Q: What does r²SCAN+rVV10 give for an O atom (in C6H15O3Si; bonded to C and Si; one of 2 alike) of reacted Si(OEt)4 (split into C6H15O3Si (on Hf and O) and C2H5O (on Hf)) on (001) facet of monoclinic-phase HfO2, fluorinated to 7.6 bridging F per nm² (at a coverage of 0.95/nm²) (remark: one of several forms of this termination; the surface is metastable, as it has a lower form; other products may be lower)?
A: The d_O-C is 1.43 angstrom, the d_O-Si is 1.61 angstrom and the height h above the top non-H atom of the adsorbate-free slab is 2.2 angstrom.

Task: estimate the r²SCAN+rVV10 result for an O atom (in CO; bonded to C) of the adsorbed product of the step CCTBA → CO* + C11H10Co2O5* (CCTBA dissociates at its Co-C bond) on clean Ir(111) (at a coverage of 0.98/nm²) (remark: the product may have lower forms).
Answer: d_O-C 1.19 angstrom and height h above the top non-H atom of the adsorbate-free slab 2.6 angstrom

Task: estimate the r²SCAN+rVV10 result for an O atom (bonded to C, and to In of the surface) of intact adsorbed acetic acid on bare (111) surface of cubic bixbyite In2O3 (at a coverage of 0.56/nm²) (remark: at best metastable, as a reacted form is lower).
Answer: d_O-C 1.36 angstrom, bond length between adsorbate O and surface In 2.09 angstrom and height h above the top non-H atom of the adsorbate-free slab 0.9 angstrom

Task: estimate the r²SCAN+rVV10 result for an O atom (in C6H5CoO; bonded to C, and to 3 Ti of the surface) of the adsorbed product of the step CoCp(CO)2 → Co(C5H5)(CO)* + CO* on clean Ti(0001) (at a coverage of 0.84/nm²) (remark: the product may have lower forms).
Answer: d_O-C 1.40 angstrom, min. O-Ti bond length (to surface) 2.03 angstrom, max. O-Ti bond length (adsorbate-substrate) 2.19 angstrom and height h above the top non-H atom of the adsorbate-free slab 1.2 angstrom